Calculated properties

YMg14Bi (Amm2)
functional: r²SCAN
Bader volume averaged over Y sites: 22.4 Å³
Bader volume averaged over Mg sites: 20.7 Å³
Bader volume averaged over Bi sites: 49.5 Å³

tetragonal PdCu$_{2}$Au (I4/mmm)
functional: r²SCAN
free-carrier plasma frequency: 7.01 eV
v$_{F}$,rms: 10.2 ×10⁵ m/s
bulk resistivity × electron mean free path: 10.4 ×10⁻¹⁶ Ω m²
smallest intraband plasma frequency: 6.63 eV
ħω_p (max): 7.70 eV
electrical resistivity times electron mean free path (ρ·λ) for transport along the best axis: 8.66 ×10⁻¹⁶ Ω m²

YHfPd2 (R-3m)
functional: r²SCAN
Bader volume averaged over Y sites: 15.5 Å³
Bader volume averaged over Hf sites: 16.5 Å³
Bader volume averaged over Pd sites: 25.4 Å³

orthorhombic PaU$_{2}$O$_{8}$ (Pmma)
functional: r²SCAN shifted to the HSE06 gap
refractive index n (λ → ∞): 2.14
ε$_{∞}$: 4.58
589 nm refractive index: 2.23
double refraction at long wavelengths: 0.176
589 nm birefringence: 0.190
direct absorption edge (α = 1 μm⁻¹): 2.57 eV